Relaxed structures from a DFT study of Sr on La's site in LaAlO3 (R-3c)

They can include metastable forms and reference structures, such as a clean host or a free molecule. Learned potentials proposed many of the starting structures, and made any amorphous part.

A periodic cell (Al32La31O96Sr, net moment 1 μB), relaxed in HSE06:
160
Lattice="0 0 -13.1112 0 -12.3987 4.3704 -10.7376 6.1994 4.3704" pbc="T T T"
Al -0.003 -0.001 -13.107
O -1.231 -2.172 -9.859
La -0.004 -9.297 -9.826
O -1.236 -7.139 -9.818
O -0.158 -4.657 -9.833
La -2.676 -4.639 -9.833
O -3.913 -2.481 -9.823
La -5.367 -0.001 -9.83
O -2.854 0.006 -9.832
La -0.005 -0.003 -9.826
O -6.61 2.18 -9.813
Al -5.367 -3.093 -8.736
O -2.518 -6.201 -7.655
O -4.107 -4.032 -7.662
O -1.441 -3.719 -7.679
O -5.209 -1.518 -7.69
O -4.131 0.943 -7.665
O -1.452 -8.684 -7.626
La -2.7 -1.557 -7.639
La -8.033 -1.539 -7.641
O -6.813 0.637 -7.634
O -1.45 0.612 -7.628
O -7.897 3.098 -7.646
La -5.38 3.081 -7.635
O -9.511 5.261 -7.621
Al -0.001 -9.302 -6.555
Al -2.685 -4.641 -6.555
Al -5.371 -0.004 -6.554
Al -8.056 4.646 -6.551
O -3.928 -9.9 -5.478
La -2.664 -7.751 -5.467
O -0.157 -7.756 -5.459
O -5.557 -7.725 -5.475
O -6.622 -5.33 -5.51
O -1.223 -5.282 -5.5
O -2.776 -3.104 -5.458
La -0.016 -3.103 -5.466
Sr -5.334 -3.044 -5.487
O -9.296 -0.643 -5.486
O -3.912 -0.615 -5.49
La -8.046 1.529 -5.458
La -2.685 1.548 -5.463
O -5.526 1.562 -5.469
O -1.236 -10.23 -5.44
O -9.284 -5.581 -5.435
O -3.906 -5.605 -5.442
O -8.201 -3.126 -5.447
O -6.636 -0.869 -5.443
O -1.221 -0.919 -5.43
O -9.285 3.716 -5.432
Al -2.685 -10.846 -4.366
Al -5.34 -6.234 -4.353
Al 0 -6.199 -4.37
Al -8.039 -1.553 -4.37
Al -2.689 -1.555 -4.374
Al -10.731 3.097 -4.366
Al -5.368 3.098 -4.368
O -2.512 -9.294 -3.277
La -0.002 -9.299 -3.273
O -6.827 -6.822 -3.303
O -1.46 -6.805 -3.305
O -10.577 -4.654 -3.272
O -5.274 -4.657 -3.331
La -2.694 -4.63 -3.305
O -9.51 -2.177 -3.306
O -4.113 -2.16 -3.267
La -10.734 -0.001 -3.28
O -7.908 0.006 -3.273
La -5.377 -0.017 -3.293
O -2.517 0.006 -3.282
La -0.026 -0.009 -3.275
O -4.143 2.163 -3.251
O -6.824 2.483 -3.302
La -8.055 4.644 -3.277
O -10.557 4.651 -3.259
O -4.14 -7.135 -3.246
La -8.068 -4.641 -3.247
O -1.442 -2.468 -3.246
O -6.843 -2.449 -3.211
O -9.507 2.166 -3.249
Al -2.681 -7.747 -2.183
Al -5.382 -3.091 -2.206
Al -0.006 -3.102 -2.184
Al -2.689 1.549 -2.186
Al -8.056 1.551 -2.184
O -3.932 -3.759 -1.156
O -0.173 -10.839 -1.097
O -3.913 -8.682 -1.065
O -6.602 -8.364 -1.111
O -1.226 -8.36 -1.119
O -8.226 -6.202 -1.089
La -5.368 -6.202 -1.083
O -2.85 -6.211 -1.087
O -6.603 -4.043 -1.075
O -1.241 -4.037 -1.078
O -9.285 -3.725 -1.119
O -5.526 -1.56 -1.075
La -2.695 -1.558 -1.103
O -0.165 -1.555 -1.083
La -8.049 -1.546 -1.097
O -9.281 0.618 -1.059
O -3.916 0.613 -1.07
O -6.599 0.931 -1.12
O -8.221 3.107 -1.096
La -5.365 3.091 -1.096
Al 0 -9.297 -0.002
Al -8.054 -4.652 0.002
Al -2.687 -4.659 -0.012
Al -5.369 0 0
Al -8.04 4.635 0.009
O -1.456 -9.91 1.071
O -5.205 -7.749 1.097
La -2.684 -7.748 1.089
O -6.821 -5.586 1.115
O -1.448 -5.579 1.112
O -9.503 -5.266 1.078
O -4.138 -5.268 1.063
O -7.889 -3.1 1.089
La -5.368 -3.094 1.09
O -2.532 -3.095 1.07
La -0.009 -3.107 1.099
O -9.514 -0.929 1.128
O -4.14 -0.925 1.12
O -6.828 -0.61 1.066
O -1.456 -0.615 1.075
La -8.059 1.545 1.09
La -2.691 1.544 1.092
O -10.578 1.559 1.085
O -5.2 1.553 1.09
O -6.821 3.703 1.109
O -9.493 4.042 1.087
Al -10.736 -6.191 2.195
Al -5.366 -6.198 2.181
Al -8.053 -1.547 2.185
Al -2.689 -1.545 2.182
Al -5.375 3.104 2.179
O -6.595 -2.17 3.235
O -1.234 -11.466 3.256
O -2.854 -9.301 3.28
O -6.595 -7.124 3.317
O -9.266 -6.784 3.303
O -3.916 -6.812 3.256
La -8.034 -4.627 3.266
O -5.528 -4.647 3.269
O -9.279 -2.486 3.302
La -10.736 0.001 3.278
O -8.214 -0.002 3.283
O -9.299 2.468 3.26
La -8.084 4.618 3.298
Al -2.679 -7.752 4.367
Al -8.055 1.546 4.373
O -4.135 -8.362 5.439
La -5.309 -6.184 5.422
O -6.845 -3.72 5.407
O -9.501 0.927 5.446
O -7.829 -6.2 5.541
O -9.517 -4.045 5.484
O -10.566 -1.553 5.459
Al -8.086 -4.612 6.535
Al -10.736 -0.008 6.553

A periodic cell (Al32La31O96Sr, charge +1, net moment 2 μB), relaxed in HSE06:
160
Lattice="0 0 -13.1112 0 -12.3987 4.3704 -10.7376 6.1994 4.3704" pbc="T T T"
Al -0.001 0 -13.107
La -0.008 -3.105 -12.009
O -2.859 0.028 -9.862
La -0.005 -9.296 -9.828
O -1.243 -7.128 -9.815
O -0.204 -4.637 -9.802
O -3.928 -2.454 -9.819
O -1.253 -2.156 -9.817
O -6.617 2.214 -9.806
Al -8.056 1.552 -8.733
O -4.11 -4.062 -7.684
La -8.04 -1.542 -7.651
O -5.212 -1.537 -7.665
La -2.728 -1.496 -7.693
O -6.808 0.622 -7.658
O -1.44 0.604 -7.654
O -4.124 0.917 -7.681
O -1.441 -8.698 -7.648
O -2.501 -6.217 -7.635
O -1.47 -3.675 -7.587
O -7.891 3.081 -7.617
La -5.38 3.084 -7.637
O -9.5 5.247 -7.644
Al 0 -9.302 -6.556
Al -2.699 -4.698 -6.575
Al -5.374 0.002 -6.558
Al -8.056 4.646 -6.552
La -0.001 -12.39 -5.458
O -3.937 -9.876 -5.459
La -2.659 -7.756 -5.461
O -5.545 -7.685 -5.51
O -0.156 -7.731 -5.49
O -6.631 -5.324 -5.496
O -1.239 -5.255 -5.466
O -8.188 -3.109 -5.477
O -2.787 -3.072 -5.513
Sr -5.4 -3.042 -5.514
O -9.309 -0.626 -5.461
O -3.914 -0.589 -5.47
La -8.044 1.534 -5.463
O -5.529 1.587 -5.506
O -1.246 -10.201 -5.434
O -9.292 -5.56 -5.432
O -3.905 -5.546 -5.42
O -1.243 -0.936 -5.444
O -6.643 -0.842 -5.436
O -9.3 3.73 -5.435
Al -2.687 -10.834 -4.372
Al -8.04 -1.554 -4.371
Al -2.666 -1.504 -4.358
Al -10.726 3.12 -4.354
Al -5.369 3.099 -4.369
Al -5.336 -6.225 -4.347
O -4.08 -2.249 -3.365
O -4.121 -7.146 -3.273
O -6.816 -6.849 -3.311
O -1.441 -6.838 -3.306
O -5.275 -4.685 -3.289
La -2.672 -4.662 -3.254
O -1.429 -2.492 -3.282
O -9.499 -2.203 -3.314
La -10.714 -0.02 -3.278
La -5.384 -0.012 -3.304
La -0.005 -0.009 -3.264
O -4.134 2.142 -3.279
O -9.509 2.158 -3.257
O -6.817 2.452 -3.314
La -8.045 4.645 -3.281
O -2.515 -9.313 -3.25
O -10.575 -4.676 -3.242
La -8.072 -4.646 -3.246
O -6.828 -2.465 -3.24
O -7.911 -0.015 -3.247
O -2.516 -0.02 -3.243
O -10.542 4.642 -3.243
Al -2.679 -7.751 -2.182
Al -5.38 -3.11 -2.22
Al -0.002 -3.104 -2.181
Al -8.049 1.547 -2.185
Al -2.688 1.552 -2.184
O -5.483 -1.53 -1.157
La -2.689 -10.827 -1.097
O -0.182 -10.84 -1.114
O -3.924 -8.652 -1.059
O -1.239 -8.355 -1.097
O -6.614 -8.345 -1.085
O -8.228 -6.18 -1.12
La -5.373 -6.202 -1.083
O -2.843 -6.184 -1.123
O -6.608 -4.009 -1.064
O -1.247 -4.016 -1.071
O -9.293 -3.71 -1.099
O -3.931 -3.735 -1.139
La -2.686 -1.552 -1.084
La -8.041 -1.548 -1.101
O -0.166 -1.536 -1.112
O -9.285 0.645 -1.051
O -3.913 0.645 -1.058
O -6.601 0.94 -1.107
La -10.691 3.087 -1.076
O -8.205 3.122 -1.119
La -5.363 3.092 -1.099
Al -0.004 -9.301 0
Al -8.054 -4.651 0.002
Al -2.685 -4.656 -0.008
Al -10.732 -0.001 0.003
Al -5.358 0.002 -0.013
Al -8.034 4.639 0.011
O -6.812 -0.649 1.038
O -1.451 -9.934 1.066
O -5.204 -7.773 1.128
La -2.682 -7.753 1.093
O -6.809 -5.604 1.086
O -1.441 -5.588 1.101
O -9.493 -5.285 1.076
O -4.127 -5.288 1.056
La -10.735 -3.101 1.098
O -7.887 -3.124 1.116
La -5.373 -3.097 1.086
O -2.528 -3.114 1.101
O -9.497 -0.946 1.103
O -4.129 -0.944 1.087
O -1.447 -0.643 1.068
O -10.569 1.534 1.119
La -8.046 1.538 1.094
O -5.204 1.532 1.119
La -2.688 1.547 1.087
O -6.804 3.698 1.088
O -9.477 4.012 1.084
Al -10.735 -6.199 2.189
Al -5.369 -6.198 2.177
Al -0.007 -6.209 2.193
Al -8.054 -1.553 2.179
Al -2.692 -1.544 2.177
O -2.856 -9.279 3.249
O -5.532 -4.623 3.231
O -1.239 -11.451 3.278
O -6.605 -7.096 3.321
O -9.285 -6.788 3.323
O -3.925 -6.793 3.276
La -8.041 -4.63 3.259
La -2.702 -4.635 3.258
O -9.292 -2.469 3.305
O -6.609 -2.151 3.255
La -10.73 -0.003 3.284
O -8.213 0.02 3.254
La -5.381 0.007 3.272
O -9.309 2.482 3.291
La -8.081 4.616 3.303
Al -2.677 -7.753 4.363
Al -5.374 -3.096 4.37
O -4.123 -8.38 5.431
La -5.331 -6.196 5.41
O -6.842 -3.743 5.396
O -9.512 -4.056 5.465
O -10.565 -1.568 5.481
O -9.501 0.919 5.463
O -7.844 -6.217 5.555
Al -5.371 -9.289 6.545
Al -8.09 -4.617 6.528

A periodic cell (Al32La31O96Sr, net moment 1 μB), relaxed in HSE06:
160
Lattice="0 0 -13.1112 0 -12.3987 4.3704 -10.7376 6.1994 4.3704" pbc="T T T"
O -1.417 -0.626 -12.006
Al -0.007 -6.2 -10.918
O -2.884 0.013 -9.851
O -0.234 -4.636 -9.802
O -1.275 -2.152 -9.792
Al -8.053 1.558 -8.739
O -1.42 -8.699 -7.677
O -4.088 -4.062 -7.71
O -5.186 -1.535 -7.669
La -2.725 -1.502 -7.692
O -6.789 0.618 -7.686
O -1.421 0.606 -7.679
O -9.469 5.254 -7.679
O -4.101 -8.366 -7.642
O -2.469 -6.212 -7.637
O -1.448 -3.672 -7.56
La -8.036 -1.557 -7.641
O -9.479 0.939 -7.619
O -4.101 0.926 -7.647
La -10.73 3.104 -7.649
O -7.853 3.09 -7.63
Al -5.362 -9.291 -6.561
Al -2.699 -4.696 -6.58
Al -8.047 -4.647 -6.556
Al -5.375 -0.002 -6.557
Al 0 -0.006 -6.564
Al -8.052 4.649 -6.557
O -1.261 -10.222 -5.474
La -2.684 -7.752 -5.458
La -8.039 -7.732 -5.46
O -5.538 -7.731 -5.482
O -0.196 -7.737 -5.48
O -3.934 -5.54 -5.46
O -8.252 -3.083 -5.486
Sr -5.436 -3.095 -5.488
O -2.814 -3.071 -5.509
O -1.275 -0.957 -5.49
O -6.667 -0.854 -5.471
La -8.042 1.539 -5.468
O -5.556 1.58 -5.496
O -9.323 3.722 -5.481
O -3.942 -9.901 -5.445
O -6.67 -5.313 -5.441
O -1.267 -5.251 -5.432
O -9.336 -0.601 -5.428
O -3.936 -0.582 -5.439
Al -2.683 -10.841 -4.377
Al -10.735 -6.195 -4.37
Al -5.372 -6.182 -4.372
Al -8.045 -1.549 -4.376
Al -2.668 -1.503 -4.354
Al -10.731 3.121 -4.364
La -5.368 -9.293 -3.282
O -2.484 -9.308 -3.265
O -4.09 -7.142 -3.313
O -6.782 -6.844 -3.265
O -1.412 -6.826 -3.263
O -10.533 -4.663 -3.26
La -8.032 -4.645 -3.295
O -6.804 -2.475 -3.273
O -1.41 -2.496 -3.309
O -9.477 -2.176 -3.273
O -4.062 -2.231 -3.324
La -10.714 -0.015 -3.278
O -7.873 -0.007 -3.255
La -5.379 -0.015 -3.307
O -2.48 -0.01 -3.256
O -4.107 2.145 -3.312
O -9.485 2.164 -3.289
O -6.791 2.466 -3.277
O -10.526 4.648 -3.273
O -5.188 -4.695 -3.219
La -2.682 -4.666 -3.248
Al -2.68 -7.747 -2.187
Al -10.734 -3.101 -2.188
Al -5.368 -3.113 -2.209
Al -8.047 1.548 -2.186
O -0.207 -10.855 -1.102
La -2.694 -10.828 -1.1
O -3.948 -8.659 -1.102
O -1.265 -8.357 -1.067
O -6.637 -8.349 -1.058
La -10.732 -6.19 -1.099
O -8.25 -6.184 -1.114
La -5.374 -6.195 -1.1
O -2.874 -6.18 -1.116
O -6.629 -4.009 -1.088
O -1.259 -4.025 -1.102
O -9.316 -3.7 -1.068
O -3.939 -3.698 -1.073
La -8.04 -1.554 -1.105
O -5.523 -1.53 -1.149
La -2.682 -1.547 -1.085
O -0.198 -1.538 -1.107
O -9.314 0.632 -1.096
O -3.939 0.633 -1.102
O -6.626 0.941 -1.076
La -10.692 3.09 -1.074
O -8.229 3.109 -1.106
La -5.371 3.102 -1.095
Al -5.368 -9.297 -0.002
Al -0.001 -9.3 0.002
Al -8.052 -4.647 -0.002
Al -2.681 -4.646 0
Al -10.734 0 0.002
Al -5.358 0.004 -0.014
O -1.425 -9.918 1.103
O -5.17 -7.768 1.119
La -8.043 -7.748 1.087
La -2.682 -7.748 1.096
O -6.788 -5.602 1.059
O -1.418 -5.59 1.071
O -9.475 -5.272 1.1
O -4.101 -5.275 1.096
La -10.728 -3.099 1.09
O -7.859 -3.115 1.11
La -5.372 -3.099 1.087
O -2.483 -3.107 1.107
O -9.471 -0.947 1.068
O -4.1 -0.943 1.057
O -6.784 -0.637 1.081
O -10.532 1.538 1.111
La -8.04 1.548 1.097
O -5.174 1.543 1.102
O -6.783 3.714 1.069
O -9.465 4.017 1.103
Al -2.686 -10.845 2.185
Al -5.37 -6.198 2.182
Al -8.054 -1.554 2.18
Al -2.686 -1.546 2.179
Al -10.732 3.1 2.188
O -5.564 -4.629 3.239
O -1.267 -11.449 3.307
O -2.89 -9.283 3.257
O -6.634 -7.114 3.27
O -1.27 -7.132 3.259
O -9.327 -6.817 3.301
O -3.951 -6.795 3.304
La -8.053 -4.646 3.279
La -2.713 -4.643 3.263
O -9.321 -2.479 3.264
O -3.954 -2.465 3.257
O -6.637 -2.15 3.291
La -10.732 -0.002 3.283
O -8.248 0.016 3.258
La -5.383 0.004 3.275
O -6.631 2.188 3.264
O -9.318 2.497 3.31
Al -8.048 -7.747 4.371
Al -2.685 -7.749 4.366
Al -5.374 -3.1 4.373
O -9.482 -4.043 5.44
O -6.813 -3.746 5.428
La -2.683 -10.846 5.457
La -10.713 -6.196 5.474
O -7.877 -6.212 5.469
La -5.386 -6.184 5.468
O -10.535 -1.554 5.473
O -9.332 -5.569 7.629
La -10.736 -3.098 7.646

A periodic cell (Al32La31O96Sr, charge -1), relaxed in HSE06:
160
Lattice="0 0 -13.1112 0 -12.3987 4.3704 -10.7376 6.1994 4.3704" pbc="T T T"
O -1.431 -0.605 -12.01
O -0.191 -4.651 -9.838
La -2.689 -4.646 -9.827
O -1.248 -2.162 -9.834
La -5.368 -0.005 -9.827
O -2.876 -0.003 -9.831
Al -5.368 -3.099 -8.734
Al -2.682 1.546 -8.741
O -1.437 -8.691 -7.651
O -4.092 -4.04 -7.687
O -1.425 -3.717 -7.654
O -5.187 -1.522 -7.688
O -6.8 0.626 -7.66
O -1.437 0.608 -7.651
O -7.862 3.102 -7.653
O -9.486 5.262 -7.652
O -4.122 -8.353 -7.645
La -5.371 -6.175 -7.633
O -2.489 -6.202 -7.65
La -8.031 -1.558 -7.633
La -2.702 -1.563 -7.633
O -9.486 0.942 -7.645
O -4.116 0.946 -7.643
La -5.368 3.101 -7.65
Al -8.042 -4.648 -6.554
Al -2.69 -4.64 -6.554
Al -5.372 -0.009 -6.554
Al -0.001 0.001 -6.558
Al -8.052 4.649 -6.556
O -1.245 -10.246 -5.469
O -3.929 -9.915 -5.467
O -5.55 -7.761 -5.456
O -0.189 -7.757 -5.459
La -8.043 -7.732 -5.465
La -2.686 -7.745 -5.465
O -3.928 -5.599 -5.469
O -6.653 -5.323 -5.463
O -1.244 -5.275 -5.47
O -8.254 -3.101 -5.462
Sr -5.368 -3.099 -5.465
O -2.804 -3.101 -5.462
La -0.019 -3.099 -5.465
O -6.653 -0.878 -5.469
O -1.244 -0.927 -5.463
O -9.316 -0.614 -5.457
O -3.928 -0.602 -5.463
La -8.043 1.533 -5.465
La -2.686 1.547 -5.465
O -5.55 1.56 -5.468
O -9.303 3.71 -5.469
La -10.736 6.198 -5.465
Al -5.372 -6.19 -4.375
Al -0.001 -6.199 -4.371
Al -8.042 -1.55 -4.375
Al -2.69 -1.558 -4.375
Al -10.736 3.099 -4.374
Al -5.367 3.1 -4.371
O -2.486 -9.297 -3.282
O -4.116 -7.141 -3.284
O -6.8 -6.82 -3.267
O -1.437 -6.802 -3.276
O -10.54 -4.648 -3.283
La -8.031 -4.64 -3.296
La -2.702 -4.634 -3.296
O -1.425 -2.477 -3.273
O -9.493 -2.158 -3.278
La -10.736 0.002 -3.28
O -7.873 0.006 -3.274
La -5.371 -0.022 -3.296
O -2.489 0.007 -3.285
O -9.487 2.163 -3.281
O -4.122 2.158 -3.282
O -6.805 2.491 -3.276
La -8.054 4.648 -3.279
O -10.545 4.65 -3.281
O -5.187 -4.673 -3.245
O -6.82 -2.465 -3.244
O -4.092 -2.155 -3.24
Al -2.682 -7.744 -2.188
Al -10.734 -3.102 -2.188
Al -5.368 -3.099 -2.195
Al -2.688 1.55 -2.188
Al -8.054 1.55 -2.185
O -0.189 -10.844 -1.095
O -3.929 -8.685 -1.095
O -6.618 -8.361 -1.088
O -1.245 -8.355 -1.093
O -8.244 -6.201 -1.092
La -5.368 -6.193 -1.103
O -2.876 -6.199 -1.093
O -6.618 -4.037 -1.088
O -1.248 -4.04 -1.099
O -9.3 -3.712 -1.094
O -3.935 -3.713 -1.083
La -8.048 -1.552 -1.103
O -5.557 -1.552 -1.082
La -2.689 -1.552 -1.102
O -0.191 -1.551 -1.086
O -9.302 0.61 -1.093
O -3.934 0.608 -1.1
O -6.618 0.939 -1.093
O -8.243 3.098 -1.092
La -5.371 3.1 -1.094
Al -8.053 -4.649 -0.003
Al -2.683 -4.649 -0.003
Al -5.368 0.001 -0.003
Al -8.055 4.65 -0.003
O -1.437 -9.902 1.095
O -5.175 -7.751 1.094
La -2.685 -7.745 1.091
O -6.805 -5.59 1.09
O -1.431 -5.59 1.083
O -9.492 -5.259 1.089
O -4.116 -5.262 1.095
La -10.733 -3.099 1.091
O -7.866 -3.097 1.088
La -5.368 -3.099 1.091
O -2.488 -3.097 1.088
O -9.492 -0.936 1.096
O -4.116 -0.933 1.089
O -6.805 -0.604 1.095
La -2.685 1.548 1.091
O -10.545 1.554 1.087
La -8.054 1.553 1.091
O -5.175 1.557 1.082
O -6.805 3.714 1.09
O -9.487 4.041 1.095
La -10.736 6.2 1.091
Al -5.368 -6.199 2.185
Al 0.001 -6.2 2.183
Al -8.053 -1.549 2.185
Al -2.683 -1.549 2.185
Al -10.736 3.102 2.185
O -1.255 -11.459 3.281
O -2.882 -9.3 3.279
O -6.618 -7.14 3.272
O -1.255 -7.141 3.269
O -9.302 -6.811 3.272
O -3.934 -6.81 3.279
La -8.048 -4.646 3.284
O -5.557 -4.65 3.269
O -9.301 -2.49 3.273
O -3.936 -2.488 3.262
O -6.618 -2.164 3.268
La -10.736 0.003 3.276
O -8.244 -0.001 3.279
O -6.618 2.159 3.267
O -9.303 2.487 3.277
Al 0.001 -12.397 4.37
Al -2.688 -7.748 4.37
Al -10.734 -3.096 4.37
Al -8.052 1.552 4.367
O -6.82 -3.73 5.428
O -7.874 -6.2 5.45
O -9.493 -4.037 5.463
O -10.54 -1.547 5.459
La -10.734 3.101 5.461
Al -5.367 -9.297 6.553
O -9.316 -5.587 7.636
La -10.733 -3.099 7.646
